Calculated properties

Q: What does DFT (PBEsol) give for tetragonal Ti2AuNiCu2In2 (P-4m2)?
A: The density of states within about 0.2 eV of the Fermi level is 0.325 states/eV per atom, the shear modulus (Hill average) is 44.82 GPa, the Young's modulus (Hill average) is 122.0 GPa, the elastic constant C11 is 233.1 GPa, the elastic constant C12 is 68.13 GPa and the elastic constant C13 is 137.1 GPa.

Q: What does DFT-LDA give for Ni3AgCu2 (P3m1)?
A: The density of states within about 0.2 eV of the Fermi level is 1.073 states/eV per atom, the spin polarisation near the Fermi level is -50.40 % and the largest spin moment on one atom is 0.497 μB.

Task: estimate the DFT (r2SCAN) result for hexagonal Ti6Ge2Ta (P-62m).
Answer: density of states within about 0.2 eV of the Fermi level 0.758 states/eV per atom, shear modulus (Hill average) 57.62 GPa, Young's modulus (Hill average) 150.0 GPa, elastic constant C11 214.1 GPa, elastic constant C12 94.05 GPa and elastic constant C13 101.6 GPa

Q: What does WC give for tetragonal Sc4PtAg3 (P4/mmm)?
A: The density of states within about 0.2 eV of the Fermi level is 0.822 states/eV per atom.

Task: estimate the DFT (PBEsol) result for VRh3 (Pm-3m) (+0.8% biaxial strain in the (111) plane).
Answer: density of states within about 0.2 eV of the Fermi level 0.600 states/eV per atom, mean Fermi velocity 4.825 10⁵ m/s, energy relative to the unstrained cell 3.266 meV/atom and mean in-plane stress, positive in tension 4.964 GPa

Q: What does DFT (PBEsol) give for PdCo2Pt5Ni2 (P2/m) (+1% uniaxial strain along [100])?
A: The density of states within about 0.2 eV of the Fermi level is 1.187 states/eV per atom, the spin polarisation near the Fermi level is -47.96 %, the largest spin moment on one atom is 1.931 μB, the energy relative to the unstrained cell is 1.202 meV/atom and the uniaxial stress, positive in tension is 2.935 GPa.

Q: What does SCAN give for Ni2AuSn (P4/mmm)?
A: The density of states within about 0.2 eV of the Fermi level is 0.519 states/eV per atom and the mean Fermi velocity is 4.252 10⁵ m/s.

Q: What does hybrid DFT (HSE06) give for trigonal barium disilicide (P-3m1) (biaxial ε∥ = -1.5%, (11-20) plane)?
A: The density of states within about 0.2 eV of the Fermi level is 0.229 states/eV per atom and the mean Fermi velocity is 6.751 10⁵ m/s.

Task: estimate the optB88-vdW result for rhombohedral chromium diboride (CrB2) (R-3m) (biaxial ε∥ = +2.4%, (10-10) plane).
Answer: density of states within about 0.2 eV of the Fermi level 0.445 states/eV per atom

Task: estimate the hybrid DFT (HSE06) result for tetragonal Ta5WMn4 (P4/mmm).
Answer: density of states within about 0.2 eV of the Fermi level 0.348 states/eV per atom

Task: estimate the DFT (PBEsol) result for trigonal TaOsAgO6 (P312) (biaxial ε∥ = -1%, (0001) plane).
Answer: density of states within about 0.2 eV of the Fermi level 0.444 states/eV per atom, spin polarisation near the Fermi level 31.79 %, largest spin moment on one atom 1.221 μB, energy relative to the unstrained cell 1.981 meV/atom and mean in-plane stress, positive in tension -2.363 GPa

Task: estimate the r2SCAN+D3(BJ) result for rhombohedral AsP3 (R3m).
Answer: density of states within about 0.2 eV of the Fermi level 0.166 states/eV per atom and mean Fermi velocity 6.600 10⁵ m/s

Task: estimate the DFT (r2SCAN) result for orthorhombic Mg5Cd3 (Cmmm) (at the lattice parameters of Mg5Ag3).
Answer: density of states within about 0.2 eV of the Fermi level 0.291 states/eV per atom

Task: estimate the DFT (PBEsol) result for cubic Cd3Zn (Fm-3m).
Answer: density of states within about 0.2 eV of the Fermi level 0.369 states/eV per atom and mean Fermi velocity 15.26 10⁵ m/s

Q: What does r2SCAN+rVV10 give for NbRu3 (I4/mmm) (-2.4% uniaxial strain along [001])?
A: The density of states within about 0.2 eV of the Fermi level is 1.031 states/eV per atom, the mean Fermi velocity is 4.575 10⁵ m/s, the energy relative to the unstrained cell is 7.191 meV/atom and the uniaxial stress, positive in tension is -5.975 GPa.

Task: estimate the hybrid DFT (HSE06) result for Zr3AlN (Cmcm) (-0.8% biaxial strain in the (010) plane).
Answer: density of states within about 0.2 eV of the Fermi level 0.390 states/eV per atom, energy relative to the unstrained cell 2.065 meV/atom and mean in-plane stress, positive in tension -2.407 GPa

Task: estimate the hybrid DFT (HSE06) result for monoclinic ZrTiSe3Te (Cm) (biaxial ε∥ = -3%, (100) plane).
Answer: density of states within about 0.2 eV of the Fermi level 0.125 states/eV per atom

Q: What does MS2 give for orthorhombic HfTi3C2N2 (Pmmm) (+1% biaxial strain parallel to (001), zero out-of-plane strain)?
A: The density of states within about 0.2 eV of the Fermi level is 0.285 states/eV per atom.

Q: What does DFT (r2SCAN) give for VMn2Si (P4/mmm) (+1.5% biaxial strain in the (001) plane) (remark: doubtful)?
A: The density of states within about 0.2 eV of the Fermi level is 0.553 states/eV per atom, the mean Fermi velocity is 3.624 10⁵ m/s, the spin polarisation near the Fermi level is -26.17 % and the largest spin moment on one atom is 2.582 μB.

Task: estimate the DFT (PBEsol) result for Hf2MnSe4 (C2/m) (on the lattice of Hf2MnS4).
Answer: density of states within about 0.2 eV of the Fermi level 0.507 states/eV per atom, spin polarisation near the Fermi level -35.16 % and largest spin moment on one atom 2.934 μB

Task: estimate the DFT (PBEsol) result for A15 V3Au (Pm-3n) ([110] axis strained uniaxially by +1%).
Answer: density of states within about 0.2 eV of the Fermi level 1.754 states/eV per atom, energy relative to the unstrained cell 0.664 meV/atom and uniaxial stress, positive in tension 1.627 GPa

Task: estimate the r2SCAN+SOC result for tetragonal SmCo2P2 (I4/mmm) ([001] axis strained uniaxially by -1.6%) (remark: doubtful: the cells may be in different spin or electronic states, so their differences needn't come from the stated change).
Answer: density of states within about 0.2 eV of the Fermi level 0.991 states/eV per atom, largest spin moment on one atom 5.179 μB and largest orbital moment on one atom, in size 0.728 μB

Task: estimate the DFT (PBEsol) result for Ti4B2SnPb (P2/m) (on the lattice of Ti4C2SnPb).
Answer: density of states within about 0.2 eV of the Fermi level 0.335 states/eV per atom

Q: What does hybrid DFT (HSE06) give for PdAgSb4 (P4/mmm)?
A: The density of states within about 0.2 eV of the Fermi level is 0.341 states/eV per atom.

Task: estimate the DFT (r2SCAN) result for tetragonal TaRh2Al (P4/mmm) ([110] axis strained uniaxially by -1%).
Answer: density of states within about 0.2 eV of the Fermi level 0.470 states/eV per atom, mean Fermi velocity 6.306 10⁵ m/s, energy relative to the unstrained cell 1.019 meV/atom and uniaxial stress, positive in tension -2.386 GPa

Task: estimate the DFT (PBEsol) result for rhombohedral Sc2Au2Cd3 (R-3m) (biaxial ε∥ = -3.6%, (0001) plane).
Answer: density of states within about 0.2 eV of the Fermi level 0.472 states/eV per atom, energy relative to the unstrained cell 34.42 meV/atom and mean in-plane stress, positive in tension -7.520 GPa

Q: What does r2SCAN+D3(BJ) give for rhombohedral Te3As4 (R-3m) (biaxial ε∥ = +2.4%, (0001) plane) (remark: doubtful: the average over energy may be far from the value at the Fermi level itself, and can even change the other way)?
A: The density of states within about 0.2 eV of the Fermi level is 0.087 states/eV per atom.

Task: estimate the vdW-DF-cx result for Pt3Ge (P63/mmc).
Answer: density of states within about 0.2 eV of the Fermi level 0.724 states/eV per atom

Q: What does vdW-DF-cx give for TiPt2S2Se4 (P-3m1) (-1% biaxial strain in the (0001) plane)?
A: The density of states within about 0.2 eV of the Fermi level is 0.278 states/eV per atom, the energy relative to the unstrained cell is 1.715 meV/atom and the mean in-plane stress, positive in tension is -1.523 GPa.

Q: What does N12-SX give for tetragonal CuSnSb2 (I-42d)?
A: The density of states within about 0.2 eV of the Fermi level is 0.464 states/eV per atom.

Task: estimate the DFT (PBEsol) result for tetragonal ScRuZn5 (P4/mmm) (biaxial ε∥ = -2.4%, (001) plane).
Answer: density of states within about 0.2 eV of the Fermi level 0.614 states/eV per atom, energy relative to the unstrained cell 4.374 meV/atom and mean in-plane stress, positive in tension -1.652 GPa

Task: estimate the rMS-RPBEl result for hexagonal TiCoAl (P-62m).
Answer: density of states within about 0.2 eV of the Fermi level 0.465 states/eV per atom, spin polarisation near the Fermi level 16.57 % and largest spin moment on one atom 0.435 μB